Na2Li2SnO4 (C2/m), +3% uniaxial strain along [100]; SevenNet-0 (machine-learned potential); energy relative to the unstrained cell: 3.750 meV/atom; uniaxial stress, positive in tension: 3.192 GPa
AuIrHf$_{4}$ (P4/mmm, tetragonal), uniaxial [001] strain of +1%; PET-OMat-S (machine-learned potential); energy relative to the unstrained cell: 0.618 meV/atom; uniaxial stress, positive in tension: 0.956 GPa
Sn$_{3}$GeSi$_{6}$ (R3m, rhombohedral), [0001], [11$\bar{2}$0] shear strain component = +3.38%; r2SCAN+D3(BJ)-ATM; energy relative to the unstrained cell: 3.785 meV/atom; shear stress: 1.471 GPa
magnesium cyanamide (R$\bar{3}$m, rhombohedral), +0.5% (11$\bar{2}$0) biaxial strain; mBEEF; energy relative to the unstrained cell: 0.310 meV/atom; mean in-plane stress, positive in tension: 1.480 GPa
thortveitite (scandium disilicate) (C2/m, monoclinic), +2.4% biaxial strain parallel to (001), zero out-of-plane strain; DFT-r2SCAN; energy relative to the unstrained cell: 15.21 meV/atom; mean in-plane stress, positive in tension: 8.400 GPa
AlIn$_{2}$N$_{3}$ (P$\bar{3}$m1, trigonal), -0.8% (0001) biaxial strain; DFT-PBEsol; energy relative to the unstrained cell: 2.265 meV/atom; mean in-plane stress, positive in tension: -3.799 GPa
Zn$_{3}$Mg$_{4}$O$_{7}$ (I4/mmm, tetragonal), -3% (001) biaxial strain; DFT-PBEsol; energy relative to the unstrained cell: 18.20 meV/atom; mean in-plane stress, positive in tension: -10.80 GPa
Mg$_{4}$SSe$_{3}$ (Pm$\bar{3}$m, cubic), uniaxial [110] strain of +1.6%; optPBE-vdW; energy relative to the unstrained cell: 1.685 meV/atom; uniaxial stress, positive in tension: 1.689 GPa
PdPtTa$_{2}$ (Cmmm, orthorhombic), +1.5% (001) biaxial strain; DFT-PBEsol (remark: doubtful); energy relative to the unstrained cell: 11.11 meV/atom
GaRh$_{2}$Mn (Fm$\bar{3}$m, cubic), uniaxial [001] strain of +1.5%; MACE-MPA-0 (machine-learned potential); energy relative to the unstrained cell: 1.245 meV/atom; uniaxial stress, positive in tension: 1.843 GPa
InNbO4 (Pnc2), -2.4% biaxial strain in the (001) plane; rMS-RPBEl; energy relative to the unstrained cell: 12.34 meV/atom; mean in-plane stress, positive in tension: -6.325 GPa
Hg2SeTe (R3m), +4.5% biaxial strain in the (11-20) plane, other dimensions held; DFT-HSE06; energy relative to the unstrained cell: 37.59 meV/atom; mean in-plane stress, positive in tension: 3.692 GPa
CdFrCl$_{3}$ (Pm$\bar{3}$m, cubic), [110], [001] shear strain component = +1.5%; SG4; energy relative to the unstrained cell: 0.282 meV/atom; shear stress: 0.210 GPa
Zn$_{2}$STe (P$\bar{4}$m2, tetragonal), uniaxial [001] strain of +0.8%; DFT-r2SCAN; energy relative to the unstrained cell: 0.210 meV/atom; uniaxial stress, positive in tension: 0.405 GPa
nine-layer rhombohedral barium ruthenate, uniaxial [11$\bar{2}$0] strain of -3.6%; DFT (LDA); energy relative to the unstrained cell: 9.595 meV/atom; uniaxial stress, positive in tension: -6.717 GPa
Zn$_{2}$HgMgSe$_{4}$ (P$\bar{4}$m2, tetragonal), -3% (001) biaxial strain; PET-OMat-S (machine-learned potential); energy relative to the unstrained cell: 8.675 meV/atom; mean in-plane stress, positive in tension: -1.813 GPa
YSeO$_{3}$F (P2$_{1}$/m, monoclinic), uniaxial [100] strain of +1.5%; PET-MAD-S 1.6 (machine-learned potential); energy relative to the unstrained cell: 1.633 meV/atom; uniaxial stress, positive in tension: 1.985 GPa
PbCdF$_{6}$ (R$\bar{3}$, rhombohedral), -1.5% (0001) biaxial strain; DFT-PBEsol; energy relative to the unstrained cell: 0.253 meV/atom; mean in-plane stress, positive in tension: -0.175 GPa
TiPbSc$_{2}$O$_{6}$ (R3, rhombohedral), +3.6% (0001) biaxial strain; DFT-PBEsol; energy relative to the unstrained cell: 29.97 meV/atom; mean in-plane stress, positive in tension: 10.64 GPa
Zn$_{3}$MgO$_{4}$ (P3m1, trigonal), uniaxial [0001] strain of +1.5%; rigid-ion Morse (force field); energy relative to the unstrained cell: 0.750 meV/atom; uniaxial stress, positive in tension: 1.425 GPa
cadmium hafnate (R$\bar{3}$, rhombohedral), +1.6% (10$\bar{1}$0) biaxial strain; DFT-r2SCAN; energy relative to the unstrained cell: 4.403 meV/atom; mean in-plane stress, positive in tension: 3.298 GPa
potassium hydrosulfide (P2$_{1}$/m, monoclinic), +1.2% (001) biaxial strain; BEEF-vdW; energy relative to the unstrained cell: 0.517 meV/atom; mean in-plane stress, positive in tension: 0.378 GPa
yttrium pyrogermanate (C2/m, monoclinic), +1% (001) biaxial strain; CHGNet 0.3.0+D3(BJ) (machine-learned potential); energy relative to the unstrained cell: 1.171 meV/atom; mean in-plane stress, positive in tension: 1.335 GPa
K2NiF4-type Ca2SiO4 (I4/mmm), +1% biaxial strain in the (100) plane; DFT-PBEsol; energy relative to the unstrained cell: 2.087 meV/atom; mean in-plane stress, positive in tension: 3.206 GPa